Simulation summary

When the etch step (*O)2Si(OH)2 + HF(g) + HF(g) → (*O)SiF(OH)2 + *OH + HF(g) (HF breaking the Si-O back bond, with a second HF as the proton's relay) on hydroxylated low-quartz SiO2(0001) with 9.7 geminal Si-OH per nm² (1.44 nm² surface cell) is calculated with r2SCAN+rVV10, the zero-point correction to the co-adsorption energy of both molecules before reaction is 0.17 eV and the ZPE(separated products) − ZPE(separated reactants) is 0.08 eV.

When the etch step (*Si)SiF3 + HF(g) + H2O(g) → *SiH + H2O(g) + SiF4(g) (HF breaking the last Si-Si back bond, with H2O as the proton's relay; once the site has reacted with 2 HF) on H-terminated Si0.5Ge0.5(100)-(2×1) with one H per dimer atom (at the Si initially coordinated to three F (1.58, 1.59, 1.59 Å) and one Si (2.33 Å), cleavage of its 2.33 Å bond, 1.22 nm² surface cell) is calculated with r2SCAN+rVV10 (remark: one random arrangement of the alloy), the zero-point energy correction to the co-adsorption energy of the two reactant molecules is 0.15 eV.

We ran r2SCAN+rVV10 on the etch step (*Si)2Si(OH)2 + H2O(g) + NH3(g) → (*Si)Si(OH)3 + *SiH + NH3(g) (H2O breaking the Si-Si back bond, with NH3 as the proton's relay; once the site has reacted with 1 H2O) on Si(100)(2×1)-H, one H atop each dimer atom (1.18 nm² surface cell) and found that its zero-point correction to the co-adsorption energy of both molecules before reaction is 0.20 eV and its ZPE(separated products) − ZPE(separated reactants) is 0.02 eV.

We ran r2SCAN+rVV10 on the etch step (*N)2SiF2 + HF(g) + H2O(g) → (*N)SiF3 + *NH + H2O(g) (HF breaking the Si-N back bond, with H2O as the proton's relay; once the site has reacted with 1 HF) on a-Si3N4 with coverages of 4.3 nm⁻² for F and 4.3 nm⁻² for NH (cleavage of the 1.72 Å bond of the Si initially coordinated by F at 1.58 and 1.58 Å and N at 1.72 and 1.74 Å, cell area 1.16 nm²) (remark: one patch of a glass that a learned potential made; one site of one small amorphous model; the surface is metastable, as it has a lower form) and found that its zero-point energy correction to the co-adsorption energy of the two reactant molecules is 0.17 eV.